Calculated properties

PET-MAD-S 1.6 (machine-learned potential) predicts that rhombohedral AuVO3 (#148) (remark: doubtful: the cell is unstable against strain in DFT) has an elastic constant C11 of 199.8 GPa, an elastic constant C12 of 118.0 GPa, an elastic constant C13 of 103.1 GPa, an elastic constant C33 of 238.6 GPa and an elastic constant C44 of -16.83 GPa.
MACE-MPA-0 (machine-learned potential) predicts that rhombohedral Ba2SrRuS6 (#148) has an elastic constant C11 of 76.24 GPa, an elastic constant C12 of 50.73 GPa, an elastic constant C13 of 28.33 GPa, an elastic constant C33 of 52.12 GPa and an elastic constant C44 of 8.11 GPa.